Task: estimate the r²SCAN+rVV10 result for O-deficient, Cr-doped monoclinic ZrO2 (P21/c), 18.8% of cation sites holding Cr and 4.69% of O sites empty for charge neutrality (zero external stress, random alloy modelled by one Zr26Cr6O61 SQS).
Answer: mean Born effective charge of Cr 3.32 e, mean Born effective charge of Zr 5.29 e and mean Born effective charge of O -2.58 e

Task: estimate the r²SCAN+rVV10 result for Pca2₁ Hf0.5Zr0.5O2 with 12.5% Cr on cation sites, compensated by vacancies on 3.12% of O sites (zero external stress, random alloy modelled by one Hf14Zr14Cr4O62 SQS).
Answer: mean Born effective charge of Cr 3.38 e, mean Born effective charge of Hf 5.21 e, mean Born effective charge of Zr 5.33 e and mean Born effective charge of O -2.60 e

Q: What does r²SCAN+rVV10 give for Hf0.5Zr0.5O2 in the tetragonal P42/nmc structure with Cr replacing 6.25% of the cations, charge-balanced by vacancies on 1.56% of the O sites (zero external stress, random alloy modelled by one Hf15Zr15Cr2O63 SQS) (remark: the tetragonal cell is distorted, and is tetragonal only on average)?
A: The mean Born effective charge of Cr is 3.35 e, the mean Born effective charge of Hf is 5.21 e, the mean Born effective charge of Zr is 5.36 e and the mean Born effective charge of O is -2.63 e.